Simulation summary

GaMg<sub>2</sub>Ag (R3m) by PBEsol → elastic constant C33 132.9 GPa, elastic constant C44 26.70 GPa, Poisson's ratio (Hill average) 0.318, longitudinal speed of sound in a polycrystal 4.219 km/s, transverse speed of sound in a polycrystal 2.180 km/s, elastic Debye temperature 274.5 K